{"formula": "Zr2TiMg3", "sg": "No. 123", "xc": "SevenNet-l3i5 (machine-learned potential)", "remark": "doubtful: it relaxed to a cell whose proportions differ from the given one's by over 8%", "C11 [GPa]": 72.13, "C12 [GPa]": 84.01, "C13 [GPa]": 67.82, "C33 [GPa]": 90.57, "C44 [GPa]": 48.63}
{"formula": "CsAgPtF6", "sg": "No. 149", "case": "on the lattice of RbAgPtF6", "xc": "r2SCAN meta-GGA", "C11 [GPa]": 51.91, "C12 [GPa]": 60.22, "C13 [GPa]": 31.99, "C33 [GPa]": 27.14, "C44 [GPa]": 16.92}
{"formula": "Ca2ZnO3", "sg": "No. 164", "case": "on the lattice of Ca2CdO3", "xc": "SevenNet-0+D3(BJ) (machine-learned potential)", "C11 [GPa]": 115.6, "C12 [GPa]": 93.50, "C13 [GPa]": 32.80, "C33 [GPa]": 167.0, "C44 [GPa]": 7.33}
{"formula": "SrTiIrAl", "sg": "No. 216", "xc": "PET-OMat-S (machine-learned potential)", "C11 [GPa]": 145.3, "C12 [GPa]": 82.67, "C44 [GPa]": -12.20}
{"formula": "PbGeP2", "sg": "I-42d", "xc": "PET-MAD-S 1.6 (machine-learned potential)", "C11 [GPa]": 111.0, "C12 [GPa]": 56.04, "C13 [GPa]": 37.64, "C33 [GPa]": 42.41, "C44 [GPa]": 18.01}
{"formula": "PdAu2AgIn2", "sg": "No. 160", "xc": "PET-OMat-S (machine-learned potential)", "C11 [GPa]": 73.53, "C12 [GPa]": 78.32, "C13 [GPa]": 74.92, "C33 [GPa]": 95.88, "C44 [GPa]": 23.15}
{"formula": "InB5PSb5", "sg": "No. 156", "xc": "PET-OMat-S (machine-learned potential)", "C11 [GPa]": 159.8, "C12 [GPa]": 45.59, "C13 [GPa]": 20.90, "C33 [GPa]": 42.80, "C44 [GPa]": -14.46}
{"formula": "Ca3Ag2Sn", "sg": "P4/mmm", "xc": "PET-OMat-S (machine-learned potential)", "C11 [GPa]": 41.44, "C12 [GPa]": 42.80, "C13 [GPa]": 25.86, "C33 [GPa]": 60.95, "C44 [GPa]": 24.17}
{"formula": "PdNi2Cu2In", "sg": "No. 156", "xc": "SevenNet-l3i5 (machine-learned potential)", "C11 [GPa]": 198.1, "C12 [GPa]": 112.4, "C13 [GPa]": 79.60, "C33 [GPa]": 216.0, "C44 [GPa]": 13.20}
{"formula": "AuZn2Ga", "sg": "No. 123", "xc": "PET-OMAD-S (machine-learned potential)", "C11 [GPa]": 90.48, "C12 [GPa]": 95.79, "C13 [GPa]": 79.98, "C33 [GPa]": 216.4, "C44 [GPa]": 42.18}
{"formula": "MgPtNiIn", "sg": "No. 216", "xc": "PET-OMat-S (machine-learned potential)", "C11 [GPa]": 118.1, "C12 [GPa]": 122.6, "C44 [GPa]": 67.99}
{"formula": "Sn2ZnSb2", "sg": "P3m1", "xc": "PET-MAD-S 1.6 (machine-learned potential)", "C11 [GPa]": 42.07, "C12 [GPa]": 15.93, "C13 [GPa]": 17.80, "C33 [GPa]": 38.62, "C44 [GPa]": -18.58}
{"formula": "titanium carbide", "sg": "No. 187", "xc": "PET-OMat-S (machine-learned potential)", "remark": "doubtful: the cell is unstable against strain in DFT", "C11 [GPa]": 379.4, "C12 [GPa]": 72.04, "C13 [GPa]": 150.9, "C33 [GPa]": 449.4, "C44 [GPa]": -30.31}
{"formula": "Ti2Nb2B3", "sg": "No. 166", "xc": "MACE-MPA-0 (machine-learned potential)", "C11 [GPa]": 241.7, "C12 [GPa]": 146.2, "C13 [GPa]": 107.8, "C33 [GPa]": 209.6, "C44 [GPa]": -54.39}
{"formula": "TiNi4Sn3", "sg": "No. 139", "xc": "MACE-MPA-0 (machine-learned potential)", "C11 [GPa]": 164.8, "C12 [GPa]": 94.91, "C13 [GPa]": 98.69, "C33 [GPa]": 127.1, "C44 [GPa]": -28.78}
{"formula": "ytterbium tantalate", "sg": "No. 141", "xc": "PET-OMat-S (machine-learned potential)", "C11 [GPa]": 238.9, "C12 [GPa]": 81.38, "C13 [GPa]": 85.12, "C33 [GPa]": 242.6, "C44 [GPa]": -2.24}